{"compound": "ZnScCrO4", "space_group": "Imma", "system": "at 600 K", "method": "r2SCAN+U", "frequency ω at which the normalized cumulative κL reaches 50% [cm-1]": 70, "frequency ω at which the normalized cumulative κL reaches 90% [cm-1]": 217}
{"compound": "MgNi2O3", "space_group": "P-3m1", "system": "T = 600 K", "method": "r2SCAN+U", "frequency ω at which the normalized cumulative κL reaches 50% [cm-1]": 114, "frequency ω at which the normalized cumulative κL reaches 90% [cm-1]": 328}
{"compound": "La4O4Se2S", "space_group": "Amm2", "system": "T = 600 K", "method": "r²SCAN", "frequency ω at which the normalized cumulative κL reaches 50% [cm-1]": 64, "frequency ω at which the normalized cumulative κL reaches 90% [cm-1]": 335}
{"compound": "Sr2SnO(PO4)2", "space_group": "C2/c", "system": "T = 300 K", "method": "r²SCAN", "frequency ω at which the normalized cumulative κL reaches 50% [cm-1]": 66, "frequency ω at which the normalized cumulative κL reaches 90% [cm-1]": 291}
{"compound": "NaTiF4", "space_group": "Pbcn", "system": "T = 300 K", "method": "r2SCAN+U", "frequency ω at which the normalized cumulative κL reaches 50% [cm-1]": 63, "frequency ω at which the normalized cumulative κL reaches 90% [cm-1]": 359}
{"compound": "chromium metaphosphate", "space_group": "P2_1/c", "system": "T = 300 K", "method": "r2SCAN+U", "frequency ω at which the normalized cumulative κL reaches 50% [cm-1]": 60, "frequency ω at which the normalized cumulative κL reaches 90% [cm-1]": 295}
{"compound": "Ca2PbO4", "space_group": "Pbam", "system": "at 300 K", "method": "r²SCAN", "frequency ω at which the normalized cumulative κL reaches 50% [cm-1]": 65, "frequency ω at which the normalized cumulative κL reaches 90% [cm-1]": 227}
{"compound": "NdSeF", "space_group": "P4/nmm", "system": "at 600 K", "method": "r²SCAN", "frequency ω at which the normalized cumulative κL reaches 50% [cm-1]": 68, "frequency ω at which the normalized cumulative κL reaches 90% [cm-1]": 163}
{"compound": "CdSO4", "space_group": "Cmcm", "system": "at 300 K", "method": "r²SCAN", "frequency ω at which the normalized cumulative κL reaches 50% [cm-1]": 52, "frequency ω at which the normalized cumulative κL reaches 90% [cm-1]": 182}
{"compound": "BaNbSbO6", "space_group": "P-31c", "system": "T = 300 K", "method": "r²SCAN", "frequency ω at which the normalized cumulative κL reaches 50% [cm-1]": 57, "frequency ω at which the normalized cumulative κL reaches 90% [cm-1]": 266}
{"compound": "Zn8Se7S", "space_group": "F-43m", "system": "T = 300 K", "method": "r²SCAN", "frequency ω at which the normalized cumulative κL reaches 50% [cm-1]": 38, "frequency ω at which the normalized cumulative κL reaches 90% [cm-1]": 91}
{"compound": "Lu3Au3Sb4", "space_group": "I-43d", "system": "T = 600 K", "method": "r²SCAN", "frequency ω at which the normalized cumulative κL reaches 50% [cm-1]": 24, "frequency ω at which the normalized cumulative κL reaches 90% [cm-1]": 70}
{"compound": "WO2F", "space_group": "C2/c", "system": "T = 600 K", "method": "r2SCAN+U", "frequency ω at which the normalized cumulative κL reaches 50% [cm-1]": 106, "frequency ω at which the normalized cumulative κL reaches 90% [cm-1]": 360}
{"compound": "Y3ScO6", "space_group": "R-3", "system": "at 300 K", "method": "r²SCAN", "frequency ω at which the normalized cumulative κL reaches 50% [cm-1]": 68, "frequency ω at which the normalized cumulative κL reaches 90% [cm-1]": 153}
{"compound": "InGa2AlO6", "space_group": "C2/c", "system": "T = 300 K", "method": "r²SCAN", "frequency ω at which the normalized cumulative κL reaches 50% [cm-1]": 69, "frequency ω at which the normalized cumulative κL reaches 90% [cm-1]": 158}
{"compound": "Mn5O8", "space_group": "C2/m", "system": "at 600 K", "method": "r2SCAN+U", "frequency ω at which the normalized cumulative κL reaches 50% [cm-1]": 87, "frequency ω at which the normalized cumulative κL reaches 90% [cm-1]": 272}
{"compound": "Sr4Ru4O11", "space_group": "P1", "system": "at 300 K", "method": "r²SCAN", "frequency ω at which the normalized cumulative κL reaches 50% [cm-1]": 76, "frequency ω at which the normalized cumulative κL reaches 90% [cm-1]": 548}
{"compound": "BaPtRuO6", "space_group": "P312", "system": "at 600 K", "method": "r²SCAN", "frequency ω at which the normalized cumulative κL reaches 50% [cm-1]": 61, "frequency ω at which the normalized cumulative κL reaches 90% [cm-1]": 174}
{"compound": "NaCuPO4", "space_group": "P2_12_12_1", "system": "T = 300 K", "method": "r²SCAN", "frequency ω at which the normalized cumulative κL reaches 50% [cm-1]": 56, "frequency ω at which the normalized cumulative κL reaches 90% [cm-1]": 178}
{"compound": "BaCu(TeO3)2", "space_group": "C2/c", "system": "at 300 K", "method": "r²SCAN", "frequency ω at which the normalized cumulative κL reaches 50% [cm-1]": 41, "frequency ω at which the normalized cumulative κL reaches 90% [cm-1]": 207}
{"compound": "half-Heusler YNiSb", "system": "T = 600 K", "method": "r²SCAN", "frequency ω at which the normalized cumulative κL reaches 50% [cm-1]": 95, "frequency ω at which the normalized cumulative κL reaches 90% [cm-1]": 141}
{"compound": "Ca2P2Se6", "space_group": "R-3", "system": "at 300 K", "method": "r2SCAN+rVV10", "frequency ω at which the normalized cumulative κL reaches 50% [cm-1]": 36, "frequency ω at which the normalized cumulative κL reaches 90% [cm-1]": 98}
{"compound": "BaSrCa2Te4", "space_group": "P2/m", "system": "T = 300 K", "method": "r2SCAN+rVV10", "frequency ω at which the normalized cumulative κL reaches 50% [cm-1]": 44, "frequency ω at which the normalized cumulative κL reaches 90% [cm-1]": 89}
{"compound": "gadolinium oxyselenide", "space_group": "P-3m1", "system": "T = 600 K", "method": "r²SCAN", "frequency ω at which the normalized cumulative κL reaches 50% [cm-1]": 77, "frequency ω at which the normalized cumulative κL reaches 90% [cm-1]": 132}